{"formula": "AuCa2NNi", "sg": "P4/mmm, no. 123", "xc": "HSE06", "elastic constant C44 [GPa]": 35.09, "Poisson's ratio from the Hill-averaged bulk and shear moduli": 0.275, "polycrystalline longitudinal elastic wave velocity vl [km/s]": 4.576, "polycrystalline shear wave velocity [km/s]": 2.549, "Debye temperature from elastic constants [K]": 321.6}